{"compound": "reaction IrCp(CO)2* → Ir(CO)2* + (Cp)* on Ir(111) precovered with 7.4 O per nm²", "system": "1.61 nm² cell", "method": "harmonic transition-state theory on r²SCAN+rVV10//rev-vdW-DF2", "remark": "the same calculation in rev-vdW-DF2 missed its lab check on clean surfaces' barriers; the barrier may be far too high, as the path may not begin at the reactant's lowest pose; DFT didn't follow the whole path; may be too fast, as any rise to the separated fragments isn't counted", "200 °C forward rate constant, log10(k/s⁻¹)": 1.9, "300 °C forward rate constant, log10(k/s⁻¹)": 3.8, "400 °C forward rate constant, log10(k/s⁻¹)": 5.2, "log₁₀ of the reaction probability per gas-surface collision at 300 °C, without blocking by the layer": 0.0}
{"compound": "MoOF4* + Al* → MoOF3* + AlF* over Mo(110) at an Al precoverage of 14.3 per nm²", "system": "1.12 nm² cell", "method": "harmonic transition-state theory on rev-vdW-DF2", "remark": "this method missed its lab check on clean surfaces' barriers; an adsorbed state may be short-lived; it may split as it lands; the saddle has no imaginary mode on a rigid slab; may be too fast, as any rise to the separated fragments isn't counted", "common logarithm of the rate constant of the forward reaction in s⁻¹ per site, at 200 °C and unit coverages": 7.1, "common logarithm of the rate constant of the forward reaction in s⁻¹ per site, at 300 °C and unit coverages": 8.1, "common logarithm of the rate constant of the forward reaction in s⁻¹ per site, at 400 °C and unit coverages": 8.8}